Simulation summary

Mn2TiRuO6 in P1, no. 1, start: HSE06 by DFT (HSE06) -> Eg (HSE06 starting point for G₀W₀) 1.45 eV
Li2MnSnO4 in I-4m2, no. 119 by DFT (HSE06) -> Eg (HSE06 starting point for G₀W₀) 2.04 eV
AgCrF3 in C2/c, no. 15, start: HSE06 by DFT (HSE06) -> Eg (HSE06 starting point for G₀W₀) 1.16 eV
MnO2 in I4/m, no. 87 by DFT (HSE06) -> Eg (HSE06 starting point for G₀W₀) 3.04 eV
Na3Ni3PtO8 in C2/m, no. 12, start: HSE06 by DFT (HSE06) -> Eg (HSE06 starting point for G₀W₀) 1.55 eV
post-perovskite NaNiF3 by DFT (HSE06) -> Eg (HSE06 starting point for G₀W₀) 6.32 eV
LiFe3O4 in P1, start: HSE06 by DFT (HSE06) -> Eg (HSE06 starting point for G₀W₀) 1.11 eV
MnGeO4 in I41md, no. 109, start: HSE06 by DFT (HSE06) -> Eg (HSE06 starting point for G₀W₀) 2.49 eV
NaLiMnO2 in P-4m2, start: HSE06 by DFT (HSE06) -> Eg (HSE06 starting point for G₀W₀) 2.10 eV
Co2F3 in R-3c, no. 167, start: HSE06 by DFT (HSE06) -> Eg (HSE06 starting point for G₀W₀) 1.85 eV
CrSbO4 in I41md, no. 109, start: HSE06 by DFT (HSE06) -> Eg (HSE06 starting point for G₀W₀) 2.78 eV
LiCrSe2 in P-3m1, no. 164 by DFT (HSE06) -> Eg (HSE06 starting point for G₀W₀) 1.44 eV
CdVF4 in P21/c, no. 14, start: HSE06 by DFT (HSE06) -> Eg (HSE06 starting point for G₀W₀) 1.38 eV
TlCu2O4 in C2/c, start: HSE06 by DFT (HSE06) -> Eg (HSE06 starting point for G₀W₀) 1.60 eV
NiMn(CO3)2 in R-3, no. 148, start: HSE06 by DFT (HSE06) -> Eg (HSE06 starting point for G₀W₀) 4.56 eV
O3-KCrS2, start: HSE06 by DFT (HSE06) -> Eg (HSE06 starting point for G₀W₀) 2.48 eV